Calculated properties

Compound	Symmetry	Case	Functional	Theoretical energy band gap [eV]	measured
CaLa2P	-	(11-20)-oriented film, around 8 Å in thickness, indices relative to the ordered structure's axes	HSE12s+SOC	0.0	-
(110)-oriented tetragonal Cu2Pd3 surface	P4/mmm	7.7 Å thick film	optB88-vdW	0.0	-
Rh2AgSn2	-	(100) film, about 11 Å thick (on the ordered crystal's own axes), with Co for the outermost Rh	LDA	0.0	-
(110)-oriented tetragonal Co5Mn surface	P4/mmm	3.4 Å thick film	PBEsol+DMFT	0.0	-
monoclinic Hf2IrPd	C2/m	-	HSE06	0.0	-
orthorhombic As2Ba2Mg	Cmc21	-	HSE06	1.5	-
tetragonal MnTa2	I4/mmm	-	r2SCAN+SOC	0.0	-
(001)-oriented orthorhombic CdPb2Te3 surface	Immm	6.6 Å thick film	r2SCAN+rVV10	0.0	-
orthorhombic F6FeNa2Zn	Amm2	-	HSE06	2.9	-
tetragonal Ca3CuN2S	P4/mmm	-	HISS	0.0	-
monoclinic GeSe3Sn	P21/c	-	HSE12s	1.5	-
tetragonal Hf4N4Ti	I4/m	-	PBEsol	0.0	-
(100)-oriented monoclinic Ag7Cu2 surface	C2/m	13.0 Å thick film	LDA	0.0	-
(010)-oriented orthorhombic-I O2Zr surface	Pbca	5.0 Å thick film	HISS	5.9	O2Zr (phase not stated): band gap = 5.8 eV (gate oxide)
(100)-oriented orthorhombic Ag2S3Sb surface	Imm2	9.2 Å thick film	MGGAC	1.6	-
Hf6ZnSn2	P-62m	(10-10) surface, 19.8 Å film	HISS	0.0	-